the reaction MoO2(acac)2* → MoO(acac)2* + O* on Mo(321) (acac: acetylacetonate) was studied in rev-vdW-DF2 (remark: this method missed its lab check; the barrier may be far too high, as the path may not begin at the reactant's lowest pose), where its activation energy from the adsorbed reactant equals 0.73 eV and its transition-state energy relative to the gas-phase reactant equals -6.44 eV.
Within rev-vdW-DF2, the reaction Rh(hfac)(CO)2* → Rh(hfac)(CO)* + CO* on Rh(111) precovered with 5.7 CO per nm² (1.57 nm² cell, hfac: hexafluoroacetylacetonate) (remark: this method missed its lab check on clean surfaces' barriers) is found to have an activation energy from the adsorbed reactant of 0.27 eV, a transition-state energy relative to the gas-phase reactant of -2.20 eV and a transition-state energy relative to that on the clean surface, both referenced to the gas phase of 0.78 eV.
the surface step Ir(cyclo[CH2CH2CHCHCH2CHCHCH])(C5H4Et)* → Ir(C5H4Et)* + cyclo[CH2CH2CHCHCH2CHCHCH]* on Ir(100) was studied in rev-vdW-DF2 (remark: this method missed its lab check; an adsorbate's ring lies on the surface, and has nearly left its metal; DFT didn't follow the whole path), where its activation energy from the adsorbed reactant equals 1.33 eV.
the reaction Ru(C2H5)Cp(CO)2* → RuCp(CO)2* + C2H5* on Ru(10-15) precovered with 8.9 O per nm² (1.69 nm² cell) was studied in optB88-vdW//rev-vdW-DF2 (remark: the same calculation in rev-vdW-DF2 missed its lab check on clean surfaces' barriers; the layer rearranges into a higher form than its reference, and a lower one may exist; the layer has a lower arrangement that the search missed; the program warned about an electronic state; the search may have missed a lower arrangement of the layer), where its activation energy from the adsorbed reactant equals 1.15 eV.
the reaction HfH(cyclo[CCHCHCHCH])Cp(NH)Cl* → HfHCp(NH)Cl* + cyclo[CCHCHCHCH]* on Hf/N-terminated HfN(100) was studied in r2SCAN+rVV10//rev-vdW-DF2 (remark: the same calculation in rev-vdW-DF2 missed its lab check; the saddle has no imaginary mode on a rigid slab), where its activation energy from the adsorbed reactant equals 1.74 eV.
the elementary step SiH2I2* → SiH2I* + I* at the Co/Si-terminated (110) surface of CoSi2 was studied in rev-vdW-DF2 (remark: this method missed its lab check; it probably has a faster way to split), where its activation energy from the adsorbed reactant equals 0.26 eV and its transition-state energy relative to the gas-phase reactant equals -0.72 eV.